compound  symmetry  system  functional  remark  energy of substitution [eV]
hexagonal intermetallic BaPtZn  P63/mmc  La atom occupying a Ba lattice site (La_Ba), 1 in 8  vdW-DF3-opt1  -  -0.23
Cr3Si-type V3Pt  -  Sb atom occupying a Pt lattice site (Sb_Pt), 1 in 8  HSE06  -  0.77
tetragonal intermetallic Ta6VRu  I4/mmm  Fe atom occupying a Ru lattice site (Fe_Ru), 1 in 4  PBEsol  -  0.92
orthorhombic intermetallic La5Co2Sn  Fmmm  Mn atom occupying a Co lattice site (Mn_Co), 1 in 8  r2SCAN  doubtful: it includes the strain energy of another functional's geometry  0.16
TaWS3Se  -  Cl atom occupying a S lattice site (Cl_S) (site 1 of 3) in a sheet, 1 in 18  HSE06  doubtful: it includes the strain energy of another functional's geometry  -0.20
HfSnS3Se  Imm2  Br substituting for S (site 1 of 3), 1 in 12  r2SCAN  -  -0.56
trigonal Pb4Sn2Se5Te  P3m1  Sb atom occupying a Pb lattice site (Sb_Pb) (site 1 of 4), 1 in 12  LDA  doubtful: it includes the strain energy of another functional's geometry  1.08
cation-ordered rock-salt Li3NbO4  -  Pb atom occupying a Li lattice site (Pb_Li), 1 in 12  PBEsol  -  5.80